DFT results

Compound; Symmetry; experiment; Functional; Result
orthorhombic UWB4; Cmmm; -; DFT-PBE; "ρ 12.27 g/cm3; formation energy with respect to competing phases -6 meV per atom; cohesive energy 7.12 eV/atom; D(E_F) 0.77 per eV per atom"
orthorhombic Ba2Sc4Ac2O11; Pmmm; -; DFT-PBE; "ρ 6.34 g/cm3; cohesive energy 6.59 eV/atom"
orthorhombic U2ReOs2; Cmcm; -; DFT-r2SCAN; "ρ 19.96 g/cm3; cohesive energy 7.03 eV/atom; D(E_F) 0.65 per eV per atom"
monoclinic CsPH2; P21; -; DFT-r2SCAN; "ρ 3.07 g/cm3; formation energy with respect to competing phases -50 meV per atom; cohesive energy 2.57 eV/atom"
tetragonal BaRu2P2; I4/mmm; -; DFT-PBE; "ρ 6.64 g/cm3; formation energy with respect to competing phases -289 meV per atom; cohesive energy 5.43 eV/atom; D(E_F) 0.34 per eV per atom"
cubic Fe4Co3Ga; Im-3m; -; DFT-r2SCAN; "ρ 8.22 g/cm3; formation energy with respect to competing phases 89 meV per atom; cohesive energy 4.58 eV/atom; D(E_F) 0.65 per eV per atom"
tetragonal ZnP4; P41212; -; DFT-r2SCAN; "ρ 3.43 g/cm3; cohesive energy 3.15 eV/atom"
triclinic PaXeF9; P-1; -; r2SCAN+D4; ρ 4.99 g/cm3
monoclinic Li2CuO2; P21/c; Li2CuO2 (Immm): density = 3.68 g/cm³ (single crystal, X-ray diffraction); r2SCAN+rVV10; "ρ 4.25 g/cm3; formation energy with respect to competing phases 143 meV per atom; cohesive energy 4.04 eV/atom"
rhombohedral Cr2V3Se6; R3; -; DFT-r2SCAN; "ρ 5.73 g/cm3; cohesive energy 4.24 eV/atom"
triclinic Ag4P2O7; P1; Ag4P2O7 (phase not stated): density = 5300 kg/m³; DFT-r2SCAN; "ρ 5.46 g/cm3; cohesive energy 4.33 eV/atom"
tetragonal Li2BaSnSe4; I-42m; -; r2SCAN+rVV10; "ρ 4.54 g/cm3; formation energy with respect to competing phases -35 meV per atom; cohesive energy 3.83 eV/atom"
BaRuO2N; Cmcm; -; r2SCAN+rVV10; "ρ 6.58 g/cm3; formation energy with respect to competing phases 306 meV per atom; cohesive energy 5.24 eV/atom; D(E_F) 0.44 per eV per atom"
NiAs-type VP; P63/mmc; density = 4.7 g/cm³ (hexagonal); DFT-r2SCAN; "ρ 4.86 g/cm3; cohesive energy 4.95 eV/atom; D(E_F) 0.38 per eV per atom"
orthorhombic LaRhZn2; Cmcm; -; DFT-r2SCAN; "ρ 7.88 g/cm3; formation energy with respect to competing phases -17 meV per atom; cohesive energy 3.68 eV/atom; D(E_F) 0.47 per eV per atom"
orthorhombic Sr4Cr5O9; Cmmm; -; DFT-r2SCAN; "ρ 5.14 g/cm3; cohesive energy 5.24 eV/atom"
hexagonal Na5AuAs2; P63/mmc; -; DFT-r2SCAN; "ρ 3.86 g/cm3; formation energy with respect to competing phases 2 meV per atom; cohesive energy 2.39 eV/atom"
tetragonal Gd2Pt2Pb; P4/mbm; -; DFT-r2SCAN; "ρ 13.20 g/cm3; formation energy with respect to competing phases -22 meV per atom; cohesive energy 5.54 eV/atom; D(E_F) 0.44 per eV per atom"
Sr3CrIr2O9; P4/mmm; -; DFT-r2SCAN; "ρ 7.75 g/cm3; formation energy with respect to competing phases 99 meV per atom; cohesive energy 5.30 eV/atom; D(E_F) 0.43 per eV per atom"
orthorhombic PbLuAgS3; Cmcm; -; rev-vdW-DF2; ρ 7.39 g/cm3
tetragonal Na3IrH4; I4/mmm; -; DFT-r2SCAN; "ρ 4.64 g/cm3; formation energy with respect to competing phases 68 meV per atom; cohesive energy 2.78 eV/atom"
GeAs2; P-3m1; -; DFT-r2SCAN; "ρ 6.31 g/cm3; cohesive energy 3.02 eV/atom; D(E_F) 0.426 per eV per atom"
trigonal MgAsBr2; P-3m1; -; r2SCAN+rVV10; "ρ 4.09 g/cm3; formation energy with respect to competing phases 24 meV per atom; cohesive energy 3.22 eV/atom"
tetragonal Zr5IrC3; P4/mmm; -; DFT-r2SCAN; "ρ 8.18 g/cm3; formation energy with respect to competing phases 45 meV per atom; cohesive energy 7.38 eV/atom; D(E_F) 0.46 per eV per atom"
orthorhombic K2AgVSe4; Fddd; -; r2SCAN+rVV10; "ρ 4.01 g/cm3; formation energy with respect to competing phases 38 meV per atom; cohesive energy 3.55 eV/atom"
orthorhombic Mn3RhPd2As3; Amm2; -; DFT-r2SCAN; "ρ 8.26 g/cm3; cohesive energy 4.00 eV/atom; D(E_F) 0.388 per eV per atom"
orthorhombic CsMg2Zn2P3; Pmmm; -; DFT-r2SCAN; "ρ 3.63 g/cm3; formation energy with respect to competing phases -17 meV per atom; cohesive energy 2.79 eV/atom"
CsGaO2; Fd-3m; -; DFT-r2SCAN; "ρ 5.24 g/cm3; formation energy with respect to competing phases 27 meV per atom; cohesive energy 4.26 eV/atom"
KCaBr3; Cmcm; -; r2SCAN+rVV10; "ρ 3.37 g/cm3; formation energy with respect to competing phases -20 meV per atom; cohesive energy 3.72 eV/atom"
triclinic NaPb2PdF11; P1; -; DFT-r2SCAN; "ρ 5.62 g/cm3; formation energy with respect to competing phases 42 meV per atom; cohesive energy 3.47 eV/atom"
tetragonal LiCo2F6; P42nm; -; r2SCAN+U; "ρ 4.07 g/cm3; formation energy with respect to competing phases -3 meV per atom"
MgAgAs-type LuPtSb; -; -; DFT-r2SCAN; "ρ 11.93 g/cm3; formation energy with respect to competing phases -215 meV per atom; cohesive energy 5.50 eV/atom"